Simulation summary

When Zr diffusion along the (10-12)[1-210] symmetric tilt grain boundary in hcp Ru is calculated with r2SCAN meta-GGA (remark: this method missed its lab check), the diffusion barrier of the Zr_RuV_Ru pair along [1-210] is 2.44 eV and the diffusion barrier of the Zr_RuV_Ru pair along [10-1-1] is 3.36 eV.